According to DFT-LDA, a neutral As vacancy (V_As) (next to 1 Al and 3 In) in Al2As3In2P (R3m) (32-atom host supercell, chemical potentials taken from the elemental phases) (remark: doubtful) has an E_f of 2.40 eV. According to DFT-LDA, a thin (100)-oriented layer of CoFeNi (film thickness ca. 12 Å, {0001} surface in the underlying hexagonal setting, Rh substitution at the outermost Co positions) has a work function of 5.41 eV. At the r2SCAN meta-GGA level, dhcp Pd (P6_3/mmc) shows a lattice parameter along the a axis of 2.758 Å and a unit cell dimension c of 9.112 Å. According to GGA-PBEsol, CsRbSe3 (Cmc2_1) has a conduction-band effective mass of 0.45 m_0. At the r2SCAN meta-GGA level, K8S3Se (Pm-3m) shows a Debye temperature derived from elastic moduli of 225.4 K. According to GGA-PBEsol, the (001) facet of rock-salt InN (Fm-3m) (7.1 Å thick layer) has a density of states N(E) averaged over approximately E_F ± 0.2 eV of 0.152 states/eV per atom. At the GGA-PBEsol level, Hf2Ta2VC5 (R3m) shows a lattice parameter along the a axis of 3.151 Å and a unit cell dimension c of 38.34 Å. According to GGA-PBE, a thin (0001)-oriented layer of Bi (thickness ~8 Å, In replacing the outermost Bi atoms) has a calculated band gap E_g of 0.00 eV. According to GGA-PBEsol, Co6NbTi (P4/mmm) has a lattice parameter along the a axis of 3.555 Å, a unit cell dimension c of 7.097 Å, a D_calc of 9.152 g/cm³, a ⟨d_NN⟩ of 2.497 Å and an avg. distance from Nb to its 12 NNs of 2.526 Å. At the rev-vdW-DF2 level, WTiSiGe (Pmm2) shows a density of states N(E) averaged over approximately E_F ± 0.4 eV of 0.474 states/eV per atom. According to GGA-PBE, the (11-20) facet of CNNbTi (R3m) (4.6 Å thick layer) has a density of states N(E) averaged over approximately E_F ± 0.2 eV of 0.454 states/eV per atom. At the PBE+D3(BJ) level, the (11-20) facet of BrCa2Sb (P-6m2) (10.6 Å thick layer) shows an E_vac − E_CBM of 3.20 eV. At the GGA-PBEsol level, Al4PAsSb2 (Cm) (remark: without LO-TO splitting) shows a top zone-centre optical mode of 407 cm^-1. At the GGA-PBEsol level, F substituting for O (4-fold site) in Na4SeSO8 (F222) (1 in 16) shows a net spin magnetisation per cell of 1 μB and a maximum site-projected spin moment of 0.199 μB. At the PET-OMat-S (machine-learned potential) level, a neutral Ti vacancy (V_Ti) (6-fold site) in BaO6SrTi2 (P4mm) (40-atom host supercell, chemical potentials taken from the elemental phases) shows an E_f of 14.00 eV. At the rev-vdW-DF2 level, CdCl4Mn (C2/m) (remark: doubtful) shows a conduction-band effective mass of 2.08 m_0. According to r2SCAN meta-GGA, a (11-20) film of NiAl (about 8 Å thick ({110} on the underlying cubic axes), with Sn for the outermost Al) has a density of states N(E) averaged over approximately E_F ± 0.2 eV of 0.682 states/eV per atom. According to SevenNet-l3i5 (machine-learned potential), Fe3Ge2Rh3Si (P-6) has an E_form of -0.35 eV atom⁻¹. At the DFT-LDA level, MgMnMo2N4 (P-3m1) shows a density of states N(E) averaged over approximately E_F ± 0.4 eV of 0.303 states/eV per atom, an electron spin polarization in an energy window around E_F of 6.82 % and a maximum site-projected spin moment of 1.583 μB. According to PBE+D3(BJ), a sheet of TiPtSe2Te2 (P3m1) (2 layers) has a cleavage energy of 0.62 J m⁻². According to PBE+D3(BJ), α-Cl2Mg has a calculated band gap E_g of 5.58 eV. When it is measured, the band gap is 9.2 eV. At the rev-vdW-DF2 level, a two-dimensional (2D) nanosheet of S3SeSn4 (Pm) (1 ML) shows a cleavage energy of 0.51 J m⁻². According to PET-OMat-S+D3(BJ) (machine-learned potential), a neutral Te vacancy (V_Te) in InTe (P6_3/mmc) (in the tellurium-rich limit, using a cell of 32 atoms) has an E_f of 2.19 eV. At the HSE06 hybrid DFT level, the (111) facet of cuprite Cu2O (12.2 Å thick layer) shows a calculated E_g (direct) of 1.812 eV. When bulk Cu2O (cuprite, Pn-3m) is measured, the band gap is 2.2 eV.